Simulation summary

[rev-vdW-DF2] Q³ α-cristobalite SiO2(101) surface (4.9 SiOH nm⁻²), band of the Si-O stretch of OH bonded to Si (mixed with the bend of OH bonded to Si; motion of the slab's own bonds; 10 modes per cell) at the reacting site before the step O-H* + HfCp2Cl2 → O-Hf(C5H5)2Cl* + HCl, simulation cell of 1.6 nm² (remark: such values missed their lab check in r2SCAN+rVV10): intensity-weighted ⟨ν̃_harm⟩ = 902 cm^-1
[LAK with a full core hole on r2SCAN geometries] non-crystalline In-Zn oxide of metal composition In:Zn = 1:5, O atom (neighbours Zn at 1.90 Å (which has 4 O), Zn at 1.90 Å (4 O), In at 2.09 Å (6 O)), quenched, defect-free, sample ID 3, 1 eV broadening applied, energy calibrant: measured ZnO peak (remark: not checked against measurements; a learned potential made the glass): O K-edge absorption cross section at the 1st of 3 peaks = 0.77 Mb, O K-edge absorption cross section at the 2nd of 3 peaks = 0.82 Mb, absolute height of the 3rd of 3 oxygen K-edge absorption peaks = 0.37 Mb
[r2SCAN] wurtzite AlN [P63mc], C on N's site next to a vacancy of Al, net spin 1 μB at charge +3 and 0 μB at charge +2 (remark: it has rearranged away from the named sites; the same atoms are lower as another defect; an unsure charge correction; such energies were too low in their lab check): Eem for electron capture at q = +3 (vertical, if radiative) = 3.32 eV, vertical absorption energy for exciting a valence band electron to the defect at charge +3 = 1.59 eV
[HSE06 on r2SCAN geometries] amorphous multicomponent oxide with In, Ga and Zn cations in a mole ratio of 3:1:1, O atom (bonded to 4 In; 2.78 Å from the defect) at an O vacancy with one H 2.1 Å away (charge -1; as H on metal; the missing O was bonded to 1 In and 3 Zn; the metals nearest to the vacant site are Zn at 1.6 Å, Zn at 1.9 Å, In at 2.0 Å, Zn at 2.7 Å and Zn at 3.3 Å) (remark: such values missed their lab check; a learned potential made the glass; it may ionize in a larger cell; metals trap two of the electrons, and in HSE06 such forms are almost never as stable as charge +1): ¹⁷O quadrupole coupling constant (C_Q) = -3.11 MHz
[LAK] Ti replacing Hf in the TiN(001) / a-HfO2 / TiN(001) stack, interface 2, a-HfO2 side, 8.7 Å from the electrode's surface plane, site bonded to 6 O, 8.6×10¹³ /cm² (remark: one site in one model): charge state q(EF = EF,electrode) = -1 e, Bader charge transfer from defect to electrode, in electrons gained by the electrode = -0.45, Bader charge of the Ti atom = 2.07 e
[one-shot HSE06 on r2SCAN+rVV10 orbitals and geometries] freestanding Hf0.5Zr0.5O2 membrane with (001) faces and 6 cation layers, derived from the monoclinic P21/c polymorph, Hf and Zr alternating by plane, 2×1 in-plane cell, bare surfaces, substitutional Be on Hf (1) and O vacancies (1) per 53 Å² cell, dopants in the subsurface cation layer at the face with the lower undoped vacuum level (remark: not checked against measurements; the k-mesh can miss a band edge): ionisation energy at the face with the higher vacuum level before doping = 8.88 eV, IE at the face with the lower vacuum level in the undoped film = 8.90 eV, electron affinity at the face with the higher vacuum level before doping = 3.19 eV, electron affinity at the face with the lower vacuum level before doping = 3.21 eV, calculated band gap Eg (counting any surface states) = 5.69 eV
[HSE06 on r2SCAN geometries] amorphous In-Ga oxide (In:Ga = 1:2), O atom (bonded to 3 In; 3.76 Å from the defect) at an O vacancy holding one H (charge -1; as H on metal; the missing O was bonded to 1 In and 3 Ga; nearest metals Ga at 1.7 Å, Ga at 1.9 Å, Ga at 2.2 Å, In at 2.5 Å and Ga at 3.4 Å) (remark: such values missed their lab check; a learned potential made the glass; it may ionize in a larger cell; metals trap two of the electrons, and in HSE06 such forms are almost never as stable as charge +1): ¹⁷O quadrupole coupling constant (C_Q) = 4.78 MHz
[ωB97M-V/SMD//B3LYP-D4] the aqueous cleavage of the Si-Si bond of Si(SiH3)3-SiH3 (a cluster model of silicon) by water (helped by H3PO4), 3 further explicit waters, etchant at 1 mol/L, an alternative to the lowest path found, direct path with no adduct (remark: this method missed its lab check): effective activation Gibbs energy at 25 °C (maximum rise above the lowest preceding minimum, reactants included) = 181.6 kJ mol⁻¹
[rev-vdW-DF2] a 6-atom Pd cluster on bare Si(100), with buckled dimers (p(2×2)), lowest form found, unreacted with the surface (remark: the same calculation in r2SCAN+rVV10 missed its lab check; an atom lies within the surface; a larger cell may hold a lower, longer shape; rests on an intact structure that is metastable against reacting with the surface; the flat form isn't level): formation energy per metal atom (reference: bulk metal) = -0.11 eV, E_bind per atom, free-atom reference (positive = stable) = 4.13 eV, dissociation energy into adsorbed 4-atom and 2-atom clusters = 0.58 eV, dissociation energy into adsorbed 3-atom and 3-atom clusters = 0.66 eV
[DD-r2SCAN] ferroelectric orthorhombic HfO2, Hf-site W (W_Hf), total magnetic moment 0 μB for q = -4 and 1 μB for q = -5 (remark: one charge is never the lowest (negative U); an unsure charge correction): generalised configuration coordinate offset ΔQ between the -4 and -5 charge states = 3.14 amu^½ Å, maximum ionic displacement between the -4 and -5 charge states = 0.17 angstrom
[r2SCAN ΔSCF] amorphous multicomponent oxide with In, Ga and Zn cations in a mole ratio of 5:1:3, metal with a share of the trapped electrons at interstitial H (charge -1; with two electrons trapped on metals) (remark: not checked against measurements; a learned potential made the glass; most sites may ionize in a larger cell; most sites include a lasting rearrangement of the glass; most sites are probably less stable than at charge +1): Zn 2p XPS BE shift variability between sites where the probed atom is Zn (1 SD, n = 7) = 0.10 eV
[r2SCAN] interstitially incorporated Ni in amorphous MgAl2O4, charge state 0, averaged over cells (remark: a learned potential made the glass): Bader charge of Ni at the transition state of migration = -0.06 e, net spin moment at the migration saddle point = 0.0 μ_B, nearest-neighbor distance of Ni at the transition state of migration = 1.90 angstrom, E_strain of the glass (transition state of migration) = 0.82 eV
[r2SCAN] non-crystalline In-Zn oxide of metal composition In:Zn = 5:1, 14 O atoms (those within 4 Å of the defect) at an O vacancy holding one H (charge +1; as H on metal; the missing O was bonded to 4 In; nearest metals In at 2.0 Å, In at 2.3 Å, In at 2.5 Å, In at 2.9 Å and Zn at 3.4 Å) (remark: not checked against measurements; a learned potential made the glass; without the cell's charged background, about 0.2 eV higher per unit of positive charge): average initial-state O 1s core-level binding energy shift relative to the same atoms in the defect-free structure = 0.09 eV
[PBEsol] MgO(111) bearing 13.1 bridging OH per nm², band of the C-H stretch of CH3 bonded to N (the 3rd highest in wavenumber of 3 such; 6 modes per cell) at the reacting site after the step O-H* + Hf(NMe2)4 → O-Hf(NMe2)3* + HNMe2, simulation cell of 0.9 nm² (remark: not checked against measurements; the product may have lower forms): IR band intensity per simulation cell (electric field along the surface normal) = 9.9 km/mol
[PBEsol on HSE06 geometries] monoclinic ZrO2 [P21/c], Se on O's site, charge +3, spin 1/2, on the O site with 3 Zr at a mean 2.09 Å, about C1 symmetry, nucleus: O with 4 Zr at 2.11 to 2.33 Å, 3.07 Å from the atom with the most spin (remark: this charge is never the stable one): isotropic ¹⁷O hyperfine constant A_iso = -3.45 MHz, electron–nuclear dipolar coupling constant T for ¹⁷O (A∥ = A_iso + 2T) = -2.47 MHz, ¹⁷O quadrupole coupling constant = -0.91 MHz, N↑ − N↓ in the atom's Voronoi cell = 0.019 electrons
[HSE06 on r2SCAN geometries] bulk InAs (F-43m) in which 3.12% of the arsenic sites are occupied by tin (impurity density 5.6×10²⁰ cm⁻³), periodic doping, neutral charge state, lattice vectors held at pristine r2SCAN+rVV10 values, SOC off (remark: not checked against measurements): valence-band shift ΔEv relative to the undoped crystal, aligned at the host cores = 0.217 eV, spectral weight retained by the valence band edge = 80 %, Sn character at the top of the valence band = 12 %, ΔEC on doping (host-core aligned) = 0.097 eV, spectral weight retained by the conduction band edge = 97 %, Sn share of the CB edge = 1.2 %